Calculated properties

crystal, space group, case, method, longitudinal elastic stiffness given to AMSET [GPa]
Li5SrMgBi3, R3m, "temperature: 600, bands: hse06, carriers: electrons, doping: 19", strained cells' stresses (r²SCAN+rVV10), 62
pyrite-type CdS2, -, "temperature: 900, bands: hse06, carriers: electrons, doping: 19", strained cells' stresses (r²SCAN+rVV10), 107
AgCuSc2Te4, R3m, "temperature: 900, bands: hse06, carriers: electrons, doping: 19", strained cells' stresses (r²SCAN), 82
Ag2AuGe2Si3P6, Cm, -, strained cells' stresses (r²SCAN), 145
palladous bromide, P21/c, -, strained cells' stresses (r²SCAN), 21
gold monosulfide, P21/c, "temperature: 600, bands: hse06, carriers: holes, doping: 19", strained cells' stresses (r²SCAN+rVV10), 86
diantimony tritelluride, P-3m1, "temperature: 600, bands: hse06, carriers: electrons, doping: 19", strained cells' stresses (r²SCAN+rVV10), 51
Ba2SrNi3O9, R-3c, "temperature: 600, bands: hse06, carriers: electrons, doping: 19", strained cells' stresses (r²SCAN+U+rVV10), 202
Tl2In2Ga2Te9, P-4, "temperature: 600, bands: hse06, carriers: electrons, doping: 19", strained cells' stresses (r²SCAN+rVV10), 46
Ag2AuTaTe4, P-42m, "temperature: 600, bands: hse06, carriers: holes, doping: 19", strained cells' stresses (r²SCAN+rVV10), 42
Zn2GeTe4, I-4, "temperature: 600, bands: hse06, carriers: electrons, doping: 19", strained cells' stresses (r²SCAN+rVV10), 69
magnesium polonide, P63mc, -, strained cells' stresses (r²SCAN+rVV10), 47
Cu3ScSe3, R-3, "temperature: 300, bands: hse06, carriers: electrons, doping: 19", strained cells' stresses (r²SCAN+rVV10), 121
ordered AgIn0.5Ga0.5Te2, I-4, "temperature: 900, bands: hse06, carriers: holes, doping: 19", strained cells' stresses (r²SCAN+rVV10), 67
Sr2PtAs2, Cmc21, "temperature: 600, bands: hse06, carriers: holes, doping: 19", strained cells' stresses (r²SCAN+rVV10), 102
AuAlTe2, I-42d, "temperature: 600, bands: hse06, carriers: holes, doping: 19", strained cells' stresses (r²SCAN), 84
Sb2TeSe2, Pnma, "temperature: 600, bands: hse06, carriers: electrons, doping: 19", strained cells' stresses (r²SCAN+rVV10), 34
half-Heusler LuNiSb, F-43m, -, strained cells' stresses (r²SCAN), 197
CdAsP, I212121, "temperature: 600, bands: hse06, carriers: holes, doping: 19", strained cells' stresses (r²SCAN+rVV10), 85
Mg3HgCd2Sb12, C2, "temperature: 600, bands: hse06, carriers: holes, doping: 19", strained cells' stresses (r²SCAN+rVV10), 54
In3AsSe3, Cm, -, strained cells' stresses (r²SCAN+rVV10), 56
TlCu3S2, P-3m1, "temperature: 900, carriers: holes, doping: 19", r²SCAN, 38
CaSc2Se4, P2/m, -, strained cells' stresses (r²SCAN+rVV10), 99
Cu2CdSiTeSe3, Cm, -, strained cells' stresses (r²SCAN), 97
SnGeTe2, R3m, -, strained cells' stresses (r²SCAN+rVV10), 50
GeSbTe3, R-3, "temperature: 600, bands: hse06, carriers: holes, doping: 19", strained cells' stresses (r²SCAN+rVV10), 45
MgSn4Te5, I4/m, "temperature: 600, bands: hse06, carriers: holes, doping: 19", strained cells' stresses (r²SCAN+rVV10), 84
LaY3Rh3PtSbTe3, R3m, "temperature: 600, bands: hse06, carriers: holes, doping: 19", strained cells' stresses (r²SCAN+rVV10), 163
Ru2InGa4Al, Pnnm, "temperature: 600, bands: hse06, carriers: holes, doping: 19", strained cells' stresses (r²SCAN), 204
2H-molybdenum(IV) telluride, P63/mmc, "temperature: 600, bands: hse06, carriers: holes, doping: 19", strained cells' stresses (r²SCAN+rVV10), 79
LiSrBi, Pnma, "temperature: 600, bands: hse06, carriers: electrons, doping: 19", strained cells' stresses (r²SCAN), 65
ZrIBr, Cm, "temperature: 900, bands: hse06, carriers: holes, doping: 19", strained cells' stresses (r²SCAN), 37